With HSE06, we obtain for the As_{Ti} defect in PZT 50/50 (space group R3m) (remark: this method missed its lab check) a highest thermodynamically stable charge state of 1 e and a lowest charge state that is stable of -1 e.

With HSE06, we obtain for the Co_{Zr} defect in HZO (space group Cmmm) (remark: a further charge may be stable; this method missed its lab check) a highest thermodynamically stable charge state of 3 e and a lowest charge state that is stable of -2 e.

Calculations on the Sc_{Si} defect in alpha-silicon nitride (space group P31c) (6c Wyckoff site, 4 N neighbors, mean distance 1.74 Å) with r²SCAN with HSE06 band edges (remark: a further charge may be stable; this method missed its lab check) yield a highest thermodynamically stable charge state of 1 e and a lowest charge state that is stable of -1 e.

With HSE06, we obtain for the Mo_{i} defect in aluminum nitride (remark: a lower state may be missing; a further charge may be stable; the guest may have taken a host atom's site; this method missed its lab check) a highest thermodynamically stable charge state of 4 e.

Calculations on Sb substitutional at the Sn site of freestanding single-layer 1T-SnSe2 with HSE06 yield a q_max (stable charge states) of 1 e and a stable charge state, min. of -1 e.

Calculations on interstitial B in zinc-blende CdS (space group F-43m) with DD-RSH-CAM (remark: a lower state may be missing; this method missed its lab check) yield a highest thermodynamically stable charge state of 3 e and a lowest charge state that is stable of 0.00 e.

With DD-RSH-CAM, we obtain for the W_{i} defect in 3R-molybdenum disulfide (space group R3m) (remark: a lower state may be missing; a further charge may be stable; this method missed its lab check) a highest thermodynamically stable charge state of 2 e and a lowest charge state that is stable of 0.00 e.

With r²SCAN with HSE06 band edges, we obtain for the Li_{Ga} defect in indium gallium zinc oxide (space group R3m) a highest thermodynamically stable charge state of 1 e and a lowest charge state that is stable of -2 e.

With HSE06, we obtain for Mn on B's site in h-BN (space group P63/mmc) (remark: this method missed its lab check) a highest thermodynamically stable charge state of 1 e and a lowest charge state that is stable of -1 e.

Calculations on the Bi_{P} defect in indium phosphide with DD-RSH-CAM yield a highest thermodynamically stable charge state of 1 e and a lowest charge state that is stable of 0.00 e.

Calculations on the As_{Ta} defect in B-tantalum pentoxide with HSE06 (remark: the carriers may be the host's own; a charge may not be stable) yield a highest thermodynamically stable charge state of 2 e.

Calculations on Re on Si's site in Si2ON2 (space group Cmc21) with DD-RSH-CAM (remark: a charge may not be stable; the carriers may be the host's own) yield a highest thermodynamically stable charge state of 3 e.

Calculations on Cl on S's site in 2H-WS2 (space group P63/mmc) with HSE06 (remark: this method missed its lab check) yield a highest thermodynamically stable charge state of 1 e.

With r²SCAN with HSE06 band edges, we obtain for interstitial Ta in rutile SnO2 (space group P42/mnm) (remark: a lower state may be missing; a further charge may be stable) a highest thermodynamically stable charge state of 5 e and a lowest charge state that is stable of 0.00 e.

With HSE06, we obtain for the Pb_{Zn} defect in zinc oxide (remark: a further charge may be stable) a highest thermodynamically stable charge state of 2 e and a lowest charge state that is stable of 0.00 e.

Calculations on the K_{i} defect in silicon with r²SCAN with HSE06 band edges (remark: a lower state may be missing) yield a highest thermodynamically stable charge state of 1 e and a lowest charge state that is stable of 0.00 e.